Computed values

- NH2/NH-terminated β-Si3N4(0001) (6.0 NH2/nm², 6.0 NH/nm²), etch step (*N)2(*NH)SiF + NH3(g) → (*N)2SiF(NH2)···*NH2 (NH3 adding across the Si-N back bond (to *NH)), supercell cross-section 1.50 nm²: transition-state theory on r2SCAN+rVV10 (remark: this method missed its lab check on barriers; a higher saddle may lie on the way) common logarithm of the rate in s⁻¹ per empty site for crossing the barrier from the gas at 1 Torr and 25 °C -29.7, common logarithm of the rate in s⁻¹ per empty site for crossing the barrier from the gas at 1 Torr and 250 °C -16.1, common logarithm of the rate in s⁻¹ per empty site for crossing the barrier from the gas at 1 Torr and 600 °C -8.7, log10 of the rate constant in s⁻¹ for reaction from the adsorbed state at 25 °C -25.6, log10 of the rate constant in s⁻¹ for reaction from the adsorbed state at 250 °C -10.1, log10 of the rate constant in s⁻¹ for reaction from the adsorbed state at 600 °C -1.8